DFT results

GaN(10-10) with one NH2 adsorbed at each top-layer Ga site and one H at each top-layer N site, surface N atom (bonded to 2 H, and to O of the adsorbate; accepting an H bond from N, donating an H bond to N; 0.5 Å above the adsorbate-free surface's top heavy atom) beside reacted atomic O (turned into H2NO (with NH2 from the slab, on Ga)), surface concentration Γ = 1.01 nm⁻² by r2SCAN on r2SCAN+rVV10 geometries (remark: other products may be lower) → Bader charge of N (ground state) -0.69 e, Bader charge of N (with the core hole, counting its charge) -0.80 e